Simulation summary

1. Na$_2$TeSOF$_4$ in Cm: HSE electron effective mass m* 0.86 m₀
2. Mg$_2$PbO$_4$ (magnesium lead oxide) in Fd$\bar{3}$m: HSE electron effective mass m* 0.24 m₀
3. Mg2LiCuV2O8 in Amm2: LDA electron effective mass m* 3.57 m₀
4. BaGe$_2$F$_6$ in Immm: OFR2 electron effective mass m* 1.34 m₀
5. MgZn$_5$S$_4$Se$_2$ in P3m1: r²SCAN electron effective mass m* 0.19 m₀
6. KRbAgRhF6 in F-43m: r²SCAN electron effective mass m* 1.00 m₀
7. InPO$_4$ in Cmmm: r²SCAN electron effective mass m* 0.27 m₀
8. Mg$_3$Hf$_2$ZrO$_9$ (magnesium hafnium zirconium oxide) in Cmmm: GGA-PBEsol electron effective mass m* 0.30 m₀
9. Al8NP7 in P-4m2: GGA-PBEsol electron effective mass m* 0.26 m₀
10. Zn2InGa3O8 in R-3m: LDA electron effective mass m* 0.23 m₀
11. RbIrS2 in R-3m: SOGGA electron effective mass m* 0.35 m₀
12. HfZrN2O in I4mm: GGA-PBEsol (remark: doubtful) electron effective mass m* 0.32 m₀
13. K$_2$CaH$_3$F in Immm: r²SCAN electron effective mass m* 0.77 m₀
14. CdMg$_3$S$_3$Se in R3m: r²SCAN electron effective mass m* 0.25 m₀
15. Ba2ZrPbO6 in I4/m: vdW-DF-cx electron effective mass m* 0.35 m₀
16. Sr4BeCdP2As2 in Pm: HSE (remark: doubtful) electron effective mass m* 0.18 m₀
17. CaMg3H4N4 in P2: AM05 electron effective mass m* 0.31 m₀
18. Ca2TeI2 in R-3m: LDA electron effective mass m* 0.67 m₀
19. InAl$_2$GaSb$_4$ (indium aluminum gallium antimonide) in I$\bar{4}$: LDA electron effective mass m* 0.05 m₀
20. Ca$_2$In$_3$GaTe$_8$ (calcium indium gallium telluride) in Pm: GGA-PBEsol electron effective mass m* 0.25 m₀
21. Sc3In2YN6 in Amm2: r²SCAN (remark: doubtful) electron effective mass m* 0.34 m₀
22. BaCaZnP$_2$ (barium calcium zinc phosphide) in Cmc2$_1$: r²SCAN electron effective mass m* 0.34 m₀
23. LiScNiPb intermetallic in F$\bar{4}$3m: rVV10 electron effective mass m* 1.14 m₀
24. monoclinic ordered CuBS0.5Te0.5Se in C2, No. 5: LDA electron effective mass m* 0.35 m₀